layered hexagonal (held flat) GaN with La on 16.7% of the cation sites, clamped to the wurtzite phase's (0001) plane at -3% biaxial strain, one quasi-random Ga40La8N48 cell; HSE06 on r2SCAN+rVV10 geometries (remark: this method missed its lab check); calculated band gap E_g (counting any defect levels) 1.94 eV